ordered LiGa0.5Al0.5Ge (#115), (112) slab | r2SCAN (remark: on (112), with the saddle 0.15 eV below the gas) | r²SCAN barrier height E_b for dissociative chemisorption of gaseous NH3: 0.00 eV
Ti4N5 (I4/m), (001) surface | r2SCAN (remark: on (001), with the saddle 0.10 eV below the gas) | r²SCAN barrier height E_b for dissociative chemisorption of gaseous NH3: 0.00 eV
intermetallic Ba2CdIn (#225), (110) slab | r2SCAN (remark: on (110), N next to Ba, H to Ba and In) | r²SCAN barrier height E_b for dissociative chemisorption of gaseous NH3: 0.46 eV | E_a(NH3* dissociation, r2SCAN): 1.06 eV | r2SCAN saddle-point energy for NH3 dissociation: 0.46 eV | r2SCAN dissociative adsorption energy of NH3 (adjacent fragments): -0.76 eV
LiReO3 (P2/c), (010) surface | r2SCAN (remark: on (010), with the saddle 0.04 eV below the gas) | r²SCAN barrier height E_b for dissociative chemisorption of gaseous NH3: 0.00 eV
B20 MnSi, (100) slab | r2SCAN (remark: on (100), next to Mn) | r²SCAN barrier height E_b for dissociative chemisorption of gaseous NH3: 0.48 eV | E_a(NH3* dissociation, r2SCAN): 1.46 eV | r2SCAN saddle-point energy for NH3 dissociation: 0.48 eV
intermetallic ErScBi2 (#164), (10-10) slab | r2SCAN (remark: on (10−10), with the saddle 0.22 eV below the gas) | r²SCAN barrier height E_b for dissociative chemisorption of gaseous NH3: 0.00 eV
orthorhombic ZnSnN2 (#33), (120) slab | r2SCAN (remark: on (120), with the saddle 1.31 eV below the gas) | r²SCAN barrier height E_b for dissociative chemisorption of gaseous NH3: 0.00 eV
Na2Sr5Ca4Sn3O4 (Cmmm), (110) surface | r2SCAN (remark: on (110), with the saddle 0.46 eV below the gas) | r²SCAN barrier height E_b for dissociative chemisorption of gaseous NH3: 0.00 eV